Sr$_3$Bi$_2$Al$_2$O$_3$ (space group R32, no. 155); r2SCANh; atomic volume 24.4 Å³/atom